Calculated properties

Calculations on the Ru-Rh compound Ru₂Rh₃ [C2/m] with DFT (r2SCAN) yield an interband ε2 (0.5 eV) of 207, an interband ε2 (0.75 eV) of 106, an interband ε2 (1 eV) of 73, an interband ε2 (1.25 eV) of 66, an interband ε2 (1.5 eV) of 59 and an interband ε2 (2 eV) of 41.
With DFT (r2SCAN), we obtain for the Ca-Ru-Zn compound CaRuZn₃ [Cmcm] an interband ε2 (0.5 eV) of 71, an interband ε2 (0.75 eV) of 44, an interband ε2 (1 eV) of 40, an interband ε2 (1.25 eV) of 30, an interband ε2 (1.5 eV) of 24 and an interband ε2 (2 eV) of 20.
With DFT (r2SCAN), we obtain for PaPtBe [P63/mmc] an interband ε2 (3 eV) of 17 and an interband ε2 (5 eV) of 12.
Calculations on Pt2InSi2 [C2/m] with DFT (r2SCAN) yield an interband ε2 (3 eV) of 16 and an interband ε2 (5 eV) of 9.4.
With DFT (r2SCAN), we obtain for Y2CuZn4Al3 [P-4m2] an interband ε2 (0.5 eV) of 68, an interband ε2 (0.75 eV) of 32, an interband ε2 (1 eV) of 20, an interband ε2 (1.25 eV) of 22, an interband ε2 (1.5 eV) of 16 and an interband ε2 (2 eV) of 16.
With DFT (r2SCAN), we obtain for the Ru-Fe-Sn compound Ru₂FeSn [Fm3̄m] an interband ε2 (0.5 eV) of 15, an interband ε2 (0.75 eV) of 12, an interband ε2 (1 eV) of 11, an interband ε2 (1.25 eV) of 11, an interband ε2 (1.5 eV) of 25 and an interband ε2 (2 eV) of 28.
With DFT (r2SCAN), we obtain for CaNi4Ir [Cmmm] an interband ε2 (0.5 eV) of 80, an interband ε2 (0.75 eV) of 62, an interband ε2 (1 eV) of 43, an interband ε2 (1.25 eV) of 34, an interband ε2 (1.5 eV) of 30 and an interband ε2 (2 eV) of 26.
With DFT (r2SCAN), we obtain for the Ba-Ag-Au-In compound BaAgAuIn [R3m] an interband ε2 (3 eV) of 4.9 and an interband ε2 (5 eV) of 4.6.
Calculations on the Ca-Au-In compound Ca₃Au₂In₃ [P6̄2m] with DFT (r2SCAN) yield an interband ε2 (3 eV) of 5.7 and an interband ε2 (5 eV) of 3.7.
Calculations on the Mg-In compound Mg₆In₅ [Cmmm] with DFT (r2SCAN) yield an interband ε2 (3 eV) of 8.0 and an interband ε2 (5 eV) of 1.3.
Calculations on the Sc-Zr-Ru compound Sc₂Zr₃Ru₂ [C2/m] with DFT (r2SCAN) yield an interband ε2 (3 eV) of 18 and an interband ε2 (5 eV) of 9.2.
Calculations on Y₄SiN₃ [P6₃/mmc] with DFT (r2SCAN) yield an interband ε2 (0.5 eV) of 25, an interband ε2 (0.75 eV) of 22, an interband ε2 (1 eV) of 24, an interband ε2 (1.25 eV) of 20, an interband ε2 (1.5 eV) of 13 and an interband ε2 (2 eV) of 6.5.